Calculated properties

AgInSn (P2/m), neutral In vacancy, 24-atom cell, from the pure elements
functional: DFT (r2SCAN)
E_form: 0.65 eV

hexagonal CaAg6Ga4 (#187)
functional: DFT-LDA
electronic DOS in a window of about ±0.4 eV centered on the Fermi energy: 0.351 states/eV per atom

Fe4CoAl, thin (110)-oriented layer, around 8 angstroms thick, outermost aluminum swapped out for indium
functional: AM05
net magnetization: 1.84 Bohr magnetons per atom

monoclinic LiScAs2O7 (#5), F_{O} (site 1 of 4), 1 in every 21 substituted
functional: DFT (PBEsol)
calculated energy gap between occupied and unoccupied states: 0.000 eV

PtIn5 (I4/mcm)
functional: DFT (r2SCAN)
formation enthalpy: -0.27 eV atom⁻¹

orthorhombic YWN2 (#62), (001) face, 10.4 Å thick layer
functional: r2SCAN+D3(BJ)-ATM
remark: doubtful: it includes the strain energy of another functional's geometry
surface energy: 2.67 J/m^2

Te2Se, 2D form
functional: HISS
remark: doubtful
valence band maximum below the vacuum level: 6.18 eV

cubic SrCu4Sn (#216)
functional: DFT (r2SCAN)
calculated energy gap between occupied and unoccupied states: 0.192 eV

monoclinic Ag2Zn2InGa (#6)
functional: DFT-LDA
electronic DOS in a window of about ±0.4 eV centered on the Fermi energy: 0.319 states/eV per atom

orthorhombic Mg4Zn4S3O2SeTe2 (#25)
functional: DFT-LDA
remark: doubtful: it includes the strain energy of another functional's geometry
mixing enthalpy with respect to Pmm2 Zn8S3O2SeTe2 and Pmm2 Mg8S3O2SeTe2: 11.00 meV/atom

Al2SeS2 (Cc)
functional: PET-MAD-S 1.6 (machine-learned potential)
average volume per atom: 23.1 Å^3/atom

cubic CuInCr4S8 (#216), Ti_{Cr}, 1 in every 8 substituted
functional: hybrid DFT (HSE06)
remark: doubtful
net spin magnetization integrated over the cell: 20 Bohr magnetons
highest spin magnetic moment among all atomic sites: 3.030 Bohr magnetons

tetragonal Ni8Pd2AlGa5 (#139)
functional: PET-OMat-S (machine-learned potential)
compression modulus: 161 GPa

trigonal In3P2Sb (#156)
functional: vdW-DF2
calculated energy gap between occupied and unoccupied states: 0.000 eV

orthorhombic UCo2Ge2 (#65), Sn_{Ge} (site 1 of 2), 1 in every 12 substituted
functional: DFT (PBEsol)
electronic DOS in a window of about ±0.4 eV centered on the Fermi energy: 1.658 states/eV per atom
spin polarization P close to the Fermi level: 3.22 %
net spin magnetization integrated over the cell: 6.889 Bohr magnetons
highest spin magnetic moment among all atomic sites: 1.677 Bohr magnetons

orthorhombic LaLuAl2O6 (#44), Lu_{La}^{0}, 40 atoms per supercell, pure elements as reference
functional: DFT (PBEsol)
E_form: 0.44 eV

monoclinic Ti3Ta2Nb2Ru7 (#6)
functional: vdW-DF
electronic DOS in a window of about ±0.4 eV centered on the Fermi energy: 0.622 states/eV per atom

monoclinic YAgSn2Se4 (#10)
functional: DFT (r2SCAN)
lattice parameter a: 7.137 Å
b-axis lattice constant: 4.170 Å
length of lattice vector c: 7.362 Å

orthorhombic FeNi5 (#65), (010) face, 10.4 Å thick layer
functional: DFT (r2SCAN)
remark: doubtful: it includes the strain energy of another functional's geometry
surface energy: 2.47 J/m^2

CePdSb (P63/mmc), (11-20) surface, 4.6 Å film
functional: DFT (PBEsol)
E_vac − EF: 3.87 eV

monoclinic Mg6S5Se (#12), As_{Se}, 1 in every 6 substituted
functional: hybrid DFT (HSE06)
lattice parameter a: 6.406 Å
b-axis lattice constant: 11.18 Å
length of lattice vector c: 6.419 Å
average bond length at the dopant site (6 nearest neighbors): 2.695 Å
lattice volume change on a per-atom basis: 0.207 %

orthorhombic Hf2Co5B4 (#69), Ru_{Co} (site 1 of 3), 1 in every 15 substituted
functional: PET-OMat-S (machine-learned potential)
substitution energy E_sub: 0.70 eV

LaNi2SbN (Cmcm), (100) surface, 3.8 Å film
functional: BLYP
calculated electronic band gap: 0.00 eV

rhombohedral SrLaAsS (#160), (11-20) face, 6.5 Å thick layer
functional: DFT (r2SCAN)
E_vac − E_CBM: 2.87 eV